A Na dopant on an In site ($\mathrm{Na_{In}}$) in bixbyite indium(III) oxide [Ia-3] (charge 0, C2 symmetry) was studied in RPBE at r²SCAN's lattice, where its average distance between the defect Na atom and 6 neighboring O atoms equals 2.236 angstrom and its oxygen–oxygen bond distance in the defect centre equals 1.516 angstrom.